compound & space group & case & method & average volume per atom [Å^3/atom] \\
\hline
ordered In$_{0.2}$Ga$_{0.2}$Al$_{0.6}$Sb & R3m, no. 160 & (0001) biaxial strain, ε = -1.5% & r2SCAN & 30 \\